crystal, space group, case, theory, remark, a_iso(²⁷Al) [MHz], ²⁷Al anisotropic hyperfine constant b (A∥ = a + 2b) [MHz]
wurtzite AlN, -, "B on the Al site neighboring Mg on the Al site, charge +1, spin 1, about Cs symmetry, nucleus: Al with 4 N at 1.87 to 1.91 Å, 5.88 Å from the atom with the most spin, mean of 2 alike", r2SCAN on HSE06 geometries, the isotropic part lacks core polarization, -11.4, 0.33
alpha-Al2O3, R-3c, "Y on Al's site next to a vacancy of O, charge +1, spin 1/2, about C1 symmetry, nucleus: Al with 5 O at 1.79 to 1.98 Å, 2.94 Å from the atom with the most spin", hybrid DFT (HSE06), the isotropic part lacks core polarization, 48.1, 8.17